| compound | space group | system | functional | remark | substitution energy [eV] |
|---|---|---|---|---|---|
| Ni2VPO7 | Cm | Au_Ni center, substitution level 1/6 | r²SCAN-L | doubtful: it includes the strain energy of another functional's geometry | 2.78 |
| Ra2ScWO6 | Fm-3m | Nb_W center, substitution level 1/4 | BEEF-vdW | doubtful: it includes the strain energy of another functional's geometry | -2.61 |
| Hf2CSb | R-3m | P substituting for C, 1 in 7 | PET-OMat-S (machine-learned potential) | - | -0.01 |
| Ca2Pd6Sb3 | P31m | Bi_Sb center, substitution level 1/9 | HSE06 | - | 0.77 |
| Pt2AgB | P21/m | Pb substituting for Ag, 1 in 8 | r²SCAN+rVV10+SOC | doubtful: it includes the strain energy of another functional's geometry | 0.66 |
| ZrCo3B2 | R-3m | Ta substituting for Zr (site 1 of 2), 1 in 6 | r²SCAN+SOC | - | 0.50 |
| rock-salt magnesium oxide | - | Ag_Mg center, substitution level 1/16 | optB88-vdW | doubtful: it includes the strain energy of another functional's geometry | 6.91 |
| Bi2Al4O9 | Pbam | H_O center (site 3 of 4), substitution level 1/18 | PBEsol | - | 5.56 |
| Sn3PtS6Te2 | Cm | Ga_Sn center (next to 4 S and 2 Te), substitution level 1/12 | r²SCAN+D3(BJ)-ATM | doubtful: it includes the strain energy of another functional's geometry | 0.09 |
| Zr3Al2O | P4132 | S_O center, substitution level 1/4 | PBEsol | - | 2.34 |
| SrPd3CuB | P6/mmm | Ag_Pd center, substitution level 1/18 | SevenNet-0 (machine-learned potential) | - | 1.06 |
| Sr5RhAg2 | P-1 | Au substituting for Rh, 1 in 4 | LDA | doubtful: it includes the strain energy of another functional's geometry | -1.20 |